compound, space group, theory, lowest optical phonon at the zone centre (negative if imaginary) [cm⁻¹], mean electronic relative permittivity, long-wavelength refractive index (mean over directions)
NaAgC2, P4/mmm, GGA-PBEsol, 92.10, 4.210, 2.052